When ZnNiCoO4 (#74) (pressure: 5 GPa) is calculated with GGA-PBEsol, the longest Ni bond length in the first coordination shell is 2.004 Å and the ΔV/V_0 is -2.244 %.